Computed values

InGaZnO$_{4}$ in the amorphous state, H atom (neighbours Zn at 1.69 Å (which has 4 O), In at 1.85 Å (5 O); nearest O at 2.54 and 2.55 Å) at interstitial H (charge -1; as H on metal; nearest metals Zn at 1.7 Å, In at 1.8 Å, Ga at 2.9 Å, Zn at 3.0 Å and In at 3.2 Å)
functional: HSE06 on r²SCAN geometries
remark: such values missed their lab check, which had only other elements; a learned potential made the glass; usually not the lowest form at this charge; includes a lasting rearrangement of the glass
²H NMR quadrupolar coupling parameter C_Q: 0.077 MHz
η (EFG): 0.14